We ran DFT (PBEsol) on a neutral tellurium vacancy (V_Te) (4-fold site) in monoclinic Sc4AsTe4 (space group C2/m) (27 atoms per supercell) and found that its density of states within about 0.4 eV of the Fermi level is 0.464 states/eV per atom.
When the (11-20) surface of trigonal LaAl2Ge2 (space group P-3m1) (d_slab = 6.4 Å) is calculated with DFT (LDA), the work function is 3.86 eV.
When substitutional gallium on the germanium site (Ga_Ge) in monoclinic RbGeFBr2 (space group P21/m) (1-in-6 replacement) is calculated with hybrid DFT (HSE06), the calculated widest gap near the Fermi level is 1.972 eV, the calculated gap between filled and empty levels is 1.972 eV, the net spin moment of the cell is 1 μB and the largest spin moment on one atom is 0.144 μB.
We ran optB88-vdW on a neutral tantalum-on-niobium antisite (Ta_Nb) (site 2 of 3) in monoclinic ordered Ta0.25Nb0.75P (space group Cm) (24-atom cell, μi = μi(pure element)) (remark: doubtful: it includes the strain energy of another functional's geometry) and found that its formation energy is 0.05 eV.
We ran rev-vdW-DF2 on trigonal CdAt2 (space group P-3m1) and found that its hole mass (harmonic mean over directions) is 0.542 m_e, its shear modulus (Hill average) is 7.86 GPa, its Young's modulus (Hill average) is 20.51 GPa, its elastic constant C11 is 37.90 GPa and its elastic constant C12 is 15.01 GPa.
We ran DFT (LDA) on the (11-20) surface of trigonal MgPb2S3 (space group P-3m1) (d_slab = 12.0 Å) (remark: doubtful: the cells may differ in a second way, such as a distortion that only some of them made, so their differences needn't come from the stated change) and found that its electron affinity is 3.72 eV.
We ran DFT (r2SCAN) on the (100) surface of orthorhombic In2GaAs3 (space group Cmc21) (d_slab = 4.1 Å) and found that its electron affinity is 3.40 eV.
When orthorhombic CsGdZnTe3 (space group Cmcm) is calculated with EV93, the largest spin moment on one atom is 6.744 μB.
We ran TASK on a neutral silicon-on-gold antisite (Si_Au) in orthorhombic Y2Ir3AuSi4 (space group C222) (40 atoms per supercell) and found that its density of states within about 0.4 eV of the Fermi level is 0.428 states/eV per atom.
When a neutral tin vacancy (V_Sn) in tetragonal AgCu2SnSe4 (space group I-42m) (32-atom cell, μi = μi(pure element)) is calculated with DFT (r2SCAN), the formation energy is 3.39 eV.
We ran DFT (PBEsol) on the (10-10) surface of hexagonal Ti6BP2 (space group P-62m) (d_slab = 16.9 Å) and found that its surface energy is 2.52 J/m2.
We ran HISS on the (010) surface of orthorhombic Bi3InTe6 (space group Cmc21) (d_slab = 7.6 Å) and found that its ionization potential is 5.80 eV.
We ran DFT (r2SCAN) on orthorhombic CaMgV4O10 (space group Amm2) and found that its volume is 13.4 Å³/atom.
When a neutral manganese vacancy (V_Mn) in hexagonal MnWN2 (space group P63/mmc) (32 atoms per supercell) is calculated with hybrid DFT (HSE06), the density of states within about 0.4 eV of the Fermi level is 0.157 states/eV per atom, the spin polarisation near the Fermi level is 94.97 %, the net spin moment of the cell is 33 μB and the largest spin moment on one atom is 4.044 μB.
When trigonal ScAl5N6 (space group P3m1) is calculated with DD-r²SCANH, the calculated widest gap near the Fermi level is 5.028 eV and the calculated gap between filled and empty levels is 5.028 eV.
When monoclinic Hg8Zn4Se6TeS5 (space group Cm) is calculated with Stillinger-Weber (force field), the shear modulus (Hill average) is 23.18 GPa, the Young's modulus (Hill average) is 62.02 GPa, the highest zone-centre vibration of the computed cell is 411.0 cm⁻¹, the energy of mixing from Hg4Zn2Se3Te3 and Hg4Zn2Se3S3 in the P3m1 structure is 5.239 meV/atom, the Poisson's ratio (Hill average) is 0.338 and the longitudinal speed of sound in a polycrystal is 3.631 km/s.
When the (010) surface of monoclinic CaBiO3 (space group P21/c) (d_slab = 12.0 Å) is calculated with DFT (r2SCAN), the surface energy is 0.61 J/m2.
We ran hybrid DFT (HSE06) on the (001) surface of NiAu2 (space group C2/m) (13.4 Å film) and found that its calculated band gap is 0.00 eV.
We ran PET-OMat-S (machine-learned potential) on Zr substituting for Mo in A15 Mo3Sn (space group Pm-3n) (1 in 24) and found that its substitution energy is -0.68 eV.
When orthorhombic Fe5Pt4Ni (space group Pmmm) is calculated with PBEsol+DMFT, the largest lasting moment of a d shell in the paramagnet is 2.492 μB and the largest instantaneous moment of a d shell is 2.755 μB.
We ran vdW-DF3-opt1 on a (100) film of Pb2SnS3 (about 8 Å thick ({110} on the underlying cubic axes), with Zn for the outermost Pb) and found that its electron affinity is 4.51 eV.
We ran hybrid DFT (HSE06) on substitutional selenium on the germanium site (Se_Ge) in chalcopyrite cadmium germanium phosphide (1-in-8 replacement) and found that its calculated widest gap near the Fermi level is 0.895 eV and its calculated gap between filled and empty levels is 0.895 eV. In experiments on undoped CdGeP2 (I-42d), the band gap is 1.8 eV.
When cubic Ba2TiRuO6 (space group Fm-3m) is calculated with SevenNet-0 (machine-learned potential), the Poisson's ratio (Hill average) is 0.293, the longitudinal speed of sound in a polycrystal is 6.171 km/s, the transverse speed of sound in a polycrystal is 3.336 km/s and the elastic Debye temperature is 468.6 K.
We ran hybrid DFT (HSE06) on a (11-20)-oriented film of KCuCl2 (slab thickness of about 10 Å, indexed in the ordered cell, K atoms nearest the surface replaced with Rb) and found that its electron affinity is 1.60 eV.